| formula | symmetry | case | functional | density of states within about 0.4 eV of the Fermi level [states/eV per atom] |
|---|---|---|---|---|
| YIr2Si2 | Cmme, orthorhombic | Zr_Y, 1-in-6 replacement | LAK | 0.405 |